DFT results

crystal	symmetry	case	theory	result
cubic magnesium fluorozirconate	-	point defect Nb$_{\mathrm{Zr}}$, sublattice concentration 1/4	HSE06 hybrid DFT	calculated largest eigenvalue gap in the neighborhood of the Fermi level 5.436 eV; calculated ε(lowest unoccupied) − ε(highest occupied) 2.262 eV; total spin magnetic moment of the cell 1 Bohr magnetons; highest spin moment of any atom 0.817 Bohr magnetons
Y2Ir4CuP3	P-4m2	C substituting for P (4-fold site), 1 in 12	HSE12s	N(E) within ~0.4 eV of E$_{F}$ 0.213 states/eV per atom